Calculated properties

compound	symmetry	method	Debye temperature from elastic wave velocities [K]
trigonal Sc3GaAl2N6	#164	DFT-PBEsol	832.1